- CaRh3Cu2 (space group P6/mmm): DFT-r2SCAN slope of ln(magnetic moment) vs. ln(volume) 2.82, bulk modulus of elasticity 144 GPa
- VNi3Pt4 (space group I4/mmm): DFT-r2SCAN slope of ln(magnetic moment) vs. ln(volume) 5.02, bulk modulus of elasticity 226 GPa
- AgRuO4 (space group I41/a): DFT-r2SCAN slope of ln(magnetic moment) vs. ln(volume) 2.19, bulk modulus of elasticity 55.2 GPa
- Nb4Mo3Cr (space group P4/mmm): DFT-r2SCAN slope of ln(magnetic moment) vs. ln(volume) 9.80, bulk modulus of elasticity 199 GPa
- TiCoNiAl (space group F-43m): DFT-r2SCAN slope of ln(magnetic moment) vs. ln(volume) 0.43, bulk modulus of elasticity 175 GPa
- BaAg2CuF8 (space group I-4): DFT-r2SCAN slope of ln(magnetic moment) vs. ln(volume) 0.26, bulk modulus of elasticity 60.0 GPa
- Ba2YSb2 (space group Ibam): r²SCAN+rVV10 slope of ln(magnetic moment) vs. ln(volume) 1.07, bulk modulus of elasticity 33.1 GPa
- FePt5 (space group C2/m): DFT-r2SCAN slope of ln(magnetic moment) vs. ln(volume) 0.38, bulk modulus of elasticity 251 GPa
- ScCo2Ni4 (space group I4/mmm): DFT-r2SCAN slope of ln(magnetic moment) vs. ln(volume) 0.74, bulk modulus of elasticity 175 GPa
- Y4GaAl (space group C2/c): DFT-r2SCAN slope of ln(magnetic moment) vs. ln(volume) -2.27, bulk modulus of elasticity 41.5 GPa
- Sr2Ni3IrAs4 (space group P-4m2): DFT-r2SCAN slope of ln(magnetic moment) vs. ln(volume) 2.86, bulk modulus of elasticity 105 GPa
- FePd4Au3 (space group P4/mmm): DFT-r2SCAN slope of ln(magnetic moment) vs. ln(volume) 0.08, bulk modulus of elasticity 170 GPa